Simulation summary

Within HSE, the As-As pair (As$_\text{N}$–As$_\text{N}$) in wurtzite gallium nitride (charge +1, spin 1/2, about Cs symmetry, nucleus: Ga with 3 N at 1.92 Å and 1 As at 2.34 Å, 2.34 Å from the atom with the most spin, mean of 2 alike) (remark: the isotropic part lacks core polarization) is found to have a ⁶⁹Ga principal hyperfine coupling constant (smallest in magnitude) of 81.0 MHz, an intermediate-magnitude principal value of the ⁶⁹Ga hyperfine tensor of 82.1 MHz and a principal value of A(⁶⁹Ga) with the greatest magnitude of 161 MHz.